DFT results

With HSE06 on r2SCAN+rVV10 geometries, we obtain for rock salt Al0.67Sc0.33N with Mg on 4.17% of the cation sites and Hf on 4.17% of the cation sites (stress-free, one quasi-random Al28Sc16Hf2Mg2N48 cell) (remark: not checked against measurements) a valence band top measured from that of the wurtzite phase, using anion alignment of 1.01 eV and a conduction-band offset relative to the wurtzite phase, aligned at the anions of -0.87 eV.
With PBEsol ΔSCF on r2SCAN+rVV10 geometries, we obtain for a surface Co atom (bonded to 9 Co, and to Cl of the adsorbate; 0.1 Å above the adsorbate-free surface's top heavy atom; one of 4 alike) beside intact adsorbed MoOCl4 on bare Co(0001) (coverage 1.19 per nm²) (remark: its lab check passed, but had no case like this; at best metastable, as a reacted form is lower; about the mean of a spin-split line) a XPS chemical shift of Co 2p3/2 from the substrate component of -0.22 eV.
Calculations on a surface O atom (bonded to H and Hf; accepting an H bond from N, donating an H bond to O; level with the adsorbate-free surface's top heavy atom) beside reacted Zr(NMe2)4 (turned into C8H26N4Zr (with H2 from the slab, on O)) on hydroxylated m-HfO<sub>2</sub>(-111) with 2.3 terminal OH, 2.3 bridging OH and 2.3 H<sub>2</sub>O per nm² (adsorption density 0.76 nm⁻²) with r2SCAN ΔSCF on r2SCAN+rVV10 geometries (remark: its lab check passed, but had no case like this; other products may be lower) yield an O 1s binding energy (referenced to the vacuum level of the adsorbate-free surface, calibrated to one measured line) of 535.08 eV, a XPS chemical shift of O 1s from the substrate component of 0.34 eV, an O 1s initial-state shift vs. the substrate line of -0.56 eV and a core-hole screening contribution to the O 1s BE shift relative to the substrate signal of 0.90 eV.
With HSE06 ΔSCF on r2SCAN+rVV10 geometries, we obtain for a Mo atom (bonded to 2 O and 2 Cl, and to P of the surface) of intact adsorbed MoO2Cl2 on bare InP(110) (coverage 0.68 per nm²) (remark: its lab check passed, but had no case like this; its calibration, in a metal, may not carry over; less sure, as electrons probably drifted into a level that the hole pulls down; functionals disagree widely; less sure for a transition metal in a compound) a Mo 3d5/2 binding energy (referenced to the vacuum level of the adsorbate-free surface, calibrated to one measured line) of 237.03 eV.
Calculations on an O atom (bonded to 2 In and 1 Zn; to 1 In, 1 Ga and 1 Zn without the defect; 2.52 Å from the defect) at an O vacancy with one H 2.7 Å away (charge -1; as H on metal; the missing O was bonded to 1 In, 1 Ga and 1 Zn; the metals nearest to the vacant site are Zn at 1.8 Å, In at 1.8 Å, In at 2.8 Å, In at 2.9 Å and Ga at 3.1 Å) in a-In–Ga–Zn–O with cation ratio In:Ga:Zn = 4:2:3 with LAK on r2SCAN geometries (remark: such values missed their lab check; a learned potential made the glass; metals trap two of the electrons, and in HSE06 such forms are almost never as stable as charge +1) yield a C_Q(¹⁷O) of 1.74 MHz.
Calculations on As on Ga's site next to interstitial H in zinc-blende GaAs in F-43m (charge +1, C3v symmetry, local vibrational mode: the highest of 2, mainly a stretch of As-H) with r²SCAN yield a deuterium isotopic shift Δν in the harmonic approximation (D substituted for the defect H) of -608.3 cm⁻¹ and a harmonic isotopic frequency ratio ω_H/ω<sub>D</sub> (D substituted for the H atom of the defect) of 1.406.
Calculations on the reaction Rh(C2H4)2(acac)* → Rh(CH3C(O)CHC(CH2)O)(C2H4)2* + H* on Rh(211) precovered with 5.6 Al per nm² (1.78 nm² cell, acac: acetylacetonate) with optB88-vdW//rev-vdW-DF2 (remark: the same calculation in rev-vdW-DF2 missed its lab check on clean surfaces' barriers) yield an energy of the activated complex relative to the reactant in the gas phase of -2.25 eV.
Calculations on a Zn atom (bonded to 4 O; to 5 O without the defect; 3.94 Å from the defect) at interstitial H (charge +1; as a hydroxyl; nearest metals Ga at 2.4 Å, Zn at 2.5 Å, Zn at 2.5 Å, Zn at 2.7 Å and Zn at 2.7 Å) in amorphous ternary oxide containing gallium and zinc in a mole ratio of 1 to 2 with LAK on r2SCAN geometries (remark: such values missed their lab check; a learned potential made the glass; includes a lasting rearrangement of the glass) yield a ⁶⁷Zn quadrupolar coupling constant C_Q of -15.7 MHz.
With r2SCAN on r2SCAN+rVV10 geometries, we obtain for a surface Si atom (bonded to F and 2 Si, and to O of the adsorbate; 1.4 Å below the adsorbate-free surface's top heavy atom) beside reacted hexafluoroacetylacetone (enol) (inserted into a surface Si-Si bond) on dimerized Si(100) (2×1) with a monolayer of F, one on each dimer atom (adsorption density 0.85 nm⁻²) (remark: other products may be lower) a Si Bader charge (ground state) of 1.61 e and a Si Bader charge (core-hole state, incl. hole charge) of 0.90 e.
Calculations on aqueous Si-Si bond oxidation with H<sub>2</sub>O<sub>2</sub> as the oxidant in the Si(OH)<sub>3</sub>-Si(SiH<sub>3</sub>)(GeH<sub>3</sub>)<sub>2</sub> cluster used to model SiGe (3 more waters included explicitly, 1 mol dm⁻³ etchant, oxidation proceeds stepwise) with PBE0-D3(BJ)/SMD//B3LYP-D4 (remark: this method missed its lab check) yield a Gibbs energy of activation at 25 °C taken as the largest increase from the reactants or any preceding minimum of 82.4 kJ mol⁻¹ and a log10 k (Eyring, per bond, k in s⁻¹, 25 °C, 1 M etchant) of -1.6.
Calculations on Fe migration by the interstitial mechanism in Ti3SiC2 in P63/mmc with r²SCAN yield a QTAIM charge of Fe in the ground-state configuration of -0.75 e, a magnetic moment of the iron atom in the minimum-energy configuration of 1.58 μ_B, a ground-state relaxation volume of 9.5 Å³, a minimum Fe-Si distance in the ground state of 2.19 Å and a minimum Fe-Ti distance in the ground state of 2.49 Å.
With r²SCAN, we obtain for a single Rb impurity in porous organosilicate glass (SiCOH) with methyl groups numbering two-thirds of the Si atoms (defect charge 0, energetically preferred site of each cell, arithmetic mean over cells) (remark: not checked against measurements; the glass is a bond-switching model; charge or spin leaves the guest in some cells) a formation energy in the Rb-rich limit (bulk Rb reference) of 0.35 eV and a solution energy referenced to the isolated Rb atom of -0.39 eV.
Calculations on the point defect Al<sub>i</sub> in α-aluminum oxide (total magnetization (μB): 1 for q = +2, 0 for q = +1) with HSE (remark: one charge is never the lowest (negative U); such energies were too low in their lab check) yield a vertical PL energy, conduction band electron captured by the defect at q = +2 of 0.24 eV, a vertical electron photoionization energy of the defect in charge state +1 of 3.85 eV, a vertical emission energy for radiative hole capture at charge state +1 of 4.26 eV and a vertical photoionization energy for hole emission from charge state +2 of 7.88 eV.
With r2SCAN ΔSCF on r2SCAN+rVV10 geometries, we obtain for an I atom (bonded to Co and Si of the surface) of reacted HfI4 (split into HfI3 (on Co and Si) and I (on Co and Si)) on clean Si-Co-Si trilayer-terminated CoSi<sub>2</sub>(111) (adsorption density 0.91 nm⁻²) (remark: its lab check passed, but had no case like this; other products may be lower) an I 3d5/2 BE (vs. E<sub>F</sub>, one-point calibration to experiment) of 619.27 eV.
With rev-vdW-DF2//r2SCAN+rVV10, we obtain for the etch step (*Ge)2(*GeH)Ge(NH2) + HF(g) → (*Ge)2GeF(NH2) + *GeH2 (HF breaking the Ge-Ge dimer bond) on dimerized Ge(100)-(2×1) with one terminal Ge-H bond per dimer atom (1.28 nm² slab model) (remark: not checked against measurements) an energy change on adsorption of the intact reactant (negative if bound) of -0.75 eV and a ΔE (separated reactants → product) of -0.50 eV.
Calculations on a Cl atom (in ClSb; bonded to Sb; accepting an H bond from O) of the adsorbed product of the step O-SbCl2* + H → O-SbCl* + HCl (earlier: SbCl3 binds at O-H and loses Cl as HCl) on hydroxylated α-cristobalite SiO<sub>2</sub>(101) (single silanols, 4.9 OH/nm²) (adsorption density 0.61 nm⁻²) with r2SCAN on r2SCAN+rVV10 geometries (remark: the product may have lower forms; less sure, as electrons probably drifted into a level that the hole pulls down) yield a Cl Bader charge (core-hole state, incl. hole charge) of 0.07 e and an increase in the adsorbate's Bader electron population with the core hole (an overestimate of the charge transfer) of 0.17.